Q: What does r2SCAN give for Ag2 S4 Si1 Zn1 in I-4, No. 82?
A: The lowest zone-centre optic mode frequency (negative when imaginary) is 32.14 cm^-1, the mean electronic dielectric constant ε∞ is 5.882, the isotropically averaged refractive index n(λ → ∞) is 2.425 and the birefringence (ne − no) is -0.075.

Q: What does PBEsol give for BaBiSe3 in C2/m?
A: The lowest zone-centre optic mode frequency (negative when imaginary) is 36.09 cm^-1.